Calculated properties

Q: What does transition-state theory on ωB97M-V//r²SCAN+rVV10 give for the reaction [C6H4N3]* + MoO2Cl2 → Cl* + [C6H4N3]MoO2Cl at a full inhibitor layer of benzotriazole (bound by benzotriazole + OH* → C6H4N3* + H2O; 2.1 per nm²), less one molecule per cell, on amorphous SiO2 with 4.1 OH/nm² (at a gas pressure of 10 Pa, in a 1.45 nm² simulation cell) (remark: not checked against measurements; an unconfirmed saddle; one patch of a glass that a learned potential made; the reference layer relaxed to a lower form; the slab has a lower form; with estimated vibrations)?
A: The log10 of the forward rate constant from the adsorbed state (s⁻¹) at 400 °C is 1.3.

Task: estimate the transition-state theory on optB88-vdW//r²SCAN+rVV10 result for the reaction [C2H3O2]* + Ru(EtCp)2 → EtCp* + [C2H3O2]Ru(EtCp) (Ru(EtCp)2 = bis(ethylcyclopentadienyl)ruthenium) at a full inhibitor layer of acetic acid (bound by AcOH + NH2* → C2H3O2* + NH3; 4.3 per nm²) on a-Si3N4 surface bearing 4.3 NH2 groups and 4.3 NH groups per nm² (at a gas pressure of 10 Pa, in a 1.16 nm² simulation cell) (remark: not checked against measurements; from a constrained structure, not a true saddle; its edge-sharing tetrahedra may be unusually reactive; one patch of a glass that a learned potential made; the slab has a lower form; with estimated vibrations).
Answer: log10 of the forward rate constant from the adsorbed state (s⁻¹) at 250 °C -43.3